{"compound": "Hf2SiN4", "space_group": "Pm", "system": "on the lattice of Ge2SiN4", "method": "revTPSS", "calculated band gap [eV]": 0.71}
{"compound": "WTiV₂O₈", "space_group": "C2/m", "system": "uniaxial strain ε = +3% along [100]", "method": "PET-OMat-S (machine-learned potential)", "volume [Å³/atom]": 11.2}